First-principles data

rearranged form of bare monoclinic HfO2(001), after replacing 8.5 O per nm² by S, reaction O(surface) + 1/2 S2(g) → S(surface) + 1/2 O2(g), 1.05 nm² cell by rev-vdW-DF2//r2SCAN+rVV10 (remark: not checked against measurements; a rebuilt layer, which a real surface needn't reach) → average reaction energy from zero to this coverage 1.90 eV
initially bare wurtzite ZnO(10-10) with 4.5 O/nm² each replaced by 2 Cl, reaction O(surface) + 2 HCl(g) → 2 Cl(surface) + H2O(g), 1.34 nm² surface cell by HSE06//r2SCAN+rVV10 (remark: not checked against measurements; a rebuilt layer, which a real surface needn't reach) → average reaction energy from zero to this coverage -2.18 eV, ΔEr averaged over the coverage interval starting at 3.0 nm⁻² and ending at this coverage -1.80 eV
restructured hexagonal La₂O₃(0001) surface, hydroxylated with OH groups, onto which 3.3 HCl per nm² have been adsorbed, reaction HCl(g) → HCl(surface, split or whole), 1.20 nm² surface cell by HSE06//r2SCAN+rVV10 (remark: not checked against measurements; a rebuilt layer, which a real surface needn't reach) → average reaction energy from zero to this coverage -1.95 eV, ΔEr averaged over the coverage interval starting at 1.7 nm⁻² and ending at this coverage -1.79 eV
initially clean Ge(100)-p(2×2) with buckled dimers after adsorption of 6.3 N atoms per nm², reaction NH3(g) → N(surface) + 3/2 H2(g), 1.28 nm² surface cell by HSE06//r2SCAN+rVV10 (remark: r2SCAN+rVV10 missed its lab check on metals; a rebuilt layer, which a real surface needn't reach) → average reaction energy from zero to this coverage 1.43 eV
Al(111) + 7.3 F/nm² (adsorbed on the bare surface), reaction F(g) → F(surface), 0.83 nm² surface cell by rev-vdW-DF2//r2SCAN+rVV10 (remark: r2SCAN+rVV10 missed its lab check; a rebuilt layer, which a real surface needn't reach) → average reaction energy from zero to this coverage -5.58 eV
clean InP(110) surface after uptake of 5.4 F atoms/nm², reaction 1/2 F2(g) → F(surface), 1.47 nm² surface cell by HSE06//r2SCAN+rVV10 (remark: r2SCAN+rVV10 missed its lab check on metals; a rebuilt layer, which a real surface needn't reach) → average reaction energy from zero to this coverage -3.37 eV, ΔEr averaged over the coverage interval starting at 4.1 nm⁻² and ending at this coverage -3.47 eV
AlN(10-10), with one NH2 on each top Al and one H on each top N, after replacing 4.3 NH2 per nm² by Cl, reaction NH2(surface) + HCl(g) → Cl(surface) + NH3(g), 0.93 nm² surface cell by HSE06//r2SCAN+rVV10 (remark: not checked against measurements) → average reaction energy from zero to this coverage -0.98 eV, ΔEr averaged over the coverage interval starting at 2.2 nm⁻² and ending at this coverage -0.93 eV
rearranged form of fluorinated rutile TiO2(110), with terminal F and bridging F, after replacing 3.5 O per nm² by 2 F each, reaction O(surface) + 2 HF(g) → 2 F(surface) + H2O(g), 1.15 nm² surface cell by rev-vdW-DF2//r2SCAN+rVV10 (remark: not checked against measurements; a rebuilt layer, which a real surface needn't reach; sensitive to the slab's thickness) → average reaction energy from zero to this coverage -0.79 eV, ΔEr averaged over the coverage interval starting at 2.6 nm⁻² and ending at this coverage -0.64 eV